Crystal & Space group & Theory & Result \\
\hline
thallium uranate & I4/mmm & r²SCAN & mn* parallel to the (001) plane 12 m_0; effective mass of electrons along the crystallographic c axis 18 m_0 \\
AgGa(SeO3)2 & Pnma & r²SCAN & effective electron mass in the b direction 0.47 m_0; effective mass of electrons along the crystallographic c axis 0.97 m_0; electron m* (∥ a) 1.2 m_0 \\
TlAuI3 & C2/m & r2SCAN+rVV10 & 6s orbital population per Tl atom (occupied states) 2.0; DOS-weighted average of E − E_VBM over occupied Tl 6s states -4.17 eV; 6p orbital population per Tl atom (occupied states) 0.9; 5d orbital population per Au atom (occupied states) 9.5; DOS-weighted average of E − E_VBM over occupied Au 5d states -3.39 eV; 5p orbital population per I atom (occupied states) 5.2 \\
V4InSnC2 & P-6m2 & r²SCAN & average Bader volume of V 9.9 Å^3; average Bader volume of In 22.2 Å^3; average Bader volume of Sn 22.3 Å^3; average Bader volume of C 11.4 Å^3 \\
K2Ni(SO4)2·6H2O & P21/c & r2SCAN+U & effective density of states in the valence band at room temperature 2.9e+20 cm^-3; separation of the two highest valence bands in the VBM spin channel 0.00 eV; energy distance to the opposite-spin VBM 0.28 eV \\
Fr2PbI2Cl2 & I4/mmm & r2SCAN+rVV10 & Vzz at the Fr nucleus 1.14 ×10²¹ V/m²; EFG asymmetry (Fr) 0.00; Vzz at the Pb nucleus -16.1 ×10²¹ V/m²; EFG asymmetry (Pb) 0.00; Vzz at the I nucleus 16.3 ×10²¹ V/m²; EFG asymmetry (I) 0.00 \\
SrCaAl & C2/m & r²SCAN & stiffness matrix element C44 18.5 GPa; stiffness matrix element C55 10.4 GPa; stiffness matrix element C66 12.9 GPa; stiffness matrix element C15 5.2 GPa; stiffness matrix element C25 -0.8 GPa; stiffness matrix element C35 -3.2 GPa \\
CsEuAsS3 & P21/c & r2SCAN+rVV10 & average Bader volume of Cs 35.5 Å^3; average Bader volume of Eu 20.1 Å^3; average Bader volume of As 21.3 Å^3; average Bader volume of S 30.0 Å^3 \\
Ba2IrIn6 & P-3m1 & r²SCAN & reflectance at 450 nm 53 %; reflectance at 550 nm 59 %; reflectance at 633 nm 61 %; reflectance at 650 nm 62 % \\
FeAu3O6 & C2/m & r2SCAN+U & stiffness matrix element C46 19.9 GPa \\
CaAgTaS4 & Cmcm & HSE06 & theoretical energy gap 2.8 eV \\
ZnScInF6 & P312 & r²SCAN & 3d orbital population per Zn atom (occupied states) 10; DOS-weighted average of E − E_VBM over occupied Zn 3d states -4.66 eV; 3d orbital population per Sc atom (occupied states) 1.0; DOS-weighted average of E − E_VBM over occupied Sc 3d states -4.84 eV; 5s orbital population per In atom (occupied states) 1.9; DOS-weighted average of E − E_VBM over occupied In 5s states -0.80 eV \\
ScCu3 & Pmmn & r²SCAN & unscreened Drude plasma energy 4.95 eV; minimum unscreened ħω_p over polarizations 3.88 eV; position of the lowest plasmon resonance 13.19 eV; LSPR quality factor −ε′/ε″ (λ = 633 nm) 0.12; total solar absorptance of an opaque surface 39 %; T_vis of a 10 nm film 33 % \\
ScZrFeGe2 & C2/m & r²SCAN & distance between the nearest iron and germanium atoms 2.34 angstrom; distance between the nearest scandium and germanium atoms 2.74 angstrom; distance between the nearest zirconium and germanium atoms 2.80 angstrom \\
Zr4NiSi & I422 & r²SCAN & formation energy -0.5 eV atom⁻¹ \\
MoNiIr2 & I4/mmm & r²SCAN & electronic DOS at the Fermi energy 0.88 per eV per atom \\